DFT results

Q: What does scalar-relativistic CCSD(T) give for an isolated system of one neutral lithium atom and one neutral hafnium atom (lowest electronic state found, relative to the separate atoms) (remark: not checked against measurements; lacks spin-orbit coupling, which matters here)?
A: The interaction energy at a separation of 0.7 Å is 121.3 eV, the interaction energy at a separation of 0.8 Å is 76.59 eV, the interaction energy at a separation of 0.9 Å is 49.04 eV, the interaction energy at a separation of 1 Å is 31.65 eV, the interaction energy at a separation of 1.1 Å is 20.55 eV and the interaction energy at a separation of 1.2 Å is 13.51 eV.

Task: estimate the scalar-relativistic Hartree-Fock result for an isolated system of one neutral boron atom and one neutral hafnium atom (lowest electronic state found, relative to the separate atoms) (remark: not checked against measurements).
Answer: interaction energy at a separation of 0.45 Å 774.4 eV, interaction energy at a separation of 0.5 Å 564.2 eV and interaction energy at a separation of 0.6 Å 318.4 eV